Calculated properties

1. KSb2Cl7 (space group P-1): HSE06 theoretical band gap 4.28 eV
2. Br6InMgRb (space group P-31c, trigonal): r²SCAN+rVV10 electron mass (in the ab plane) 0.75 m_e, electron mass (along c) 1.2 m_e
3. Au2SbF8 (space group C2/m): r²SCAN+rVV10 states at the Fermi level 0.061 per eV per atom
4. AgCuTiZn (space group F-43m, cubic): r2SCAN colour CIELAB (L*) 70, colour CIELAB (a*) 7, colour CIELAB (b*) 3, colour CIELAB (C*) 8
5. CrCuSrTe3 (space group P2_1/m, monoclinic): r²SCAN+rVV10 nearest neighbours (Cu–Cu) 2.61 Å, nearest neighbours (Cu–Te) 2.63 Å, nearest neighbours (Cr–Te) 2.74 Å, nearest neighbours (Sr–Te) 3.31 Å
6. HfIr2Mn (space group P4/mmm, tetragonal): r2SCAN nearest neighbours (Hf–Ir) 2.75 Å, nearest neighbours (Mn–Ir) 2.75 Å
7. SrPt3In2 (space group P6/mmm): r2SCAN absorption of a small sphere in water (400 to 700 nm) 28 μm²/μm³, absorption of a small sphere in water (700 to 1350 nm) 4.0 μm²/μm³
8. Ba2SrMg9 (space group R-3m): r2SCAN plasma frequency 3.36 eV, rms Fermi velocity 4.13 ×10⁵ m/s, resistivity times mean free path 19.9 ×10⁻¹⁶ Ω m², lowest plasma frequency 3.10 eV, highest plasma frequency 3.48 eV, resistivity times mean free path along best axis 19.2 ×10⁻¹⁶ Ω m²
9. C8H20N2O4 (space group P-1, triclinic): r²SCAN+rVV10 hole mass (at 4° from a) 18 m_e, hole mass (at 10° from the normal to the ac plane) 42 m_e
10. GaHSSi2 (space group R3m, rhombohedral): r²SCAN+rVV10 nearest neighbours (Si–H) 1.49 Å, nearest neighbours (Si–Si) 2.30 Å, nearest neighbours (Ga–S) 2.38 Å
11. CuS3SnY (space group Pnma, orthorhombic): r2SCAN field gradient Vzz (Y) 5.29 ×10²¹ V/m², field gradient's asymmetry (Y) 0.30, field gradient Vzz (Cu) -2.02 ×10²¹ V/m², field gradient's asymmetry (Cu) 0.45, quadrupole coupling size (Cu) 10.8 MHz, highest NQR line (Cu) 5.56 MHz
12. MgCo5MnO12 (space group P1): r²SCAN+U+rVV10 net magnetic moment 0.11 μB/atom
13. C11H17Br2N3Zn (space group P-1): r²SCAN+rVV10 mean Bader basin volume (N) 11.9 Å³, mean Bader basin volume (H) 6.4 Å³, mean Bader basin volume (Zn) 11.6 Å³, mean Bader basin volume (C) 9.3 Å³, mean Bader basin volume (Br) 39.3 Å³
14. LaMg10Zn2 (space group Fmmm, orthorhombic): r2SCAN mean Bader basin volume (La) 29.1 Å³, mean Bader basin volume (Mg) 13.9 Å³, mean Bader basin volume (Zn) 40.5 Å³
15. SrRhO3 (space group Cmcm): r2SCAN resistivity times mean free path along worst axis 306 ×10⁻¹⁶ Ω m², spin polarisation of current -100 %
16. KPmTe4 (space group P4/nbm): r²SCAN+rVV10 electron mass (in the ab plane) 0.37 m_e, electron mass (along c) 6.8 m_e
17. Ge2SiF8 (space group C2/m): r²SCAN+rVV10 shifted to the HSE06 gap refractive index at long wavelengths 1.55, electronic permittivity 2.40, refractive index at 589 nm 1.57, birefringence at long wavelengths 0.042, birefringence at 589 nm 0.046, Abbe number 44
18. Au3Cu8 (space group C2/m, monoclinic): r2SCAN absorption of a small sphere in water (400 to 700 nm) 28 μm²/μm³, absorption of a small sphere in water (700 to 1350 nm) 1.8 μm²/μm³
19. F6NbV (space group Fm-3m, cubic): r²SCAN+U (remark: elastically unstable) elastic constant (C11) 229 GPa, elastic constant (C12) 8.5 GPa, elastic constant (C44) 2.5 GPa
20. NaLa2GaS5 (space group Cmc21): r2SCAN electrons per atom (filled shells, S 3p) 4.8, band centre from the valence band top (filled shells, S 3p) -1.94 eV
21. As2HfNi7 (space group I4/mmm, tetragonal): r2SCAN theoretical band gap with spin-orbit coupling 0.00 eV
22. Al9Ge2La3 (space group Immm, orthorhombic): r2SCAN field gradient Vzz (Ge) 7.12 ×10²¹ V/m², field gradient's asymmetry (Ge) 0.82, quadrupole coupling size (Ge) 33.8 MHz, highest NQR line (Ge) 5.30 MHz
23. Cl7Li3Zr (space group Cm, monoclinic): r²SCAN+rVV10 nearest neighbours (Li–Cl) 2.25 Å, nearest neighbours (Zr–Cl) 2.42 Å
24. FeMo4Ta5 (space group P4/mmm, tetragonal): r2SCAN sizes of spin moments (with spin-orbit coupling, Fe) 1.81 μB